a free-standing (100) film of 6 cation layers cut from β (C2/m) Ga2O3, indexed on a 12.2 × 3.0 × 5.8 Å cell, 2×1 cell, with 2 × (O replaced by 2 F) on each face per 35 Å² cell
functional: r²SCAN+rVV10
remark: not checked against measurements
surface stress σs parallel to the 6.08 Å side of the cell (+ tensile, − compressive): -3.08 N/m
τ⊥ (surface stress normal to the 6.08 Å cell edge, tension positive): -4.78 N/m
magnitude of the surface stress fxy (x along the 6.08 Å cell edge): 0.00 N/m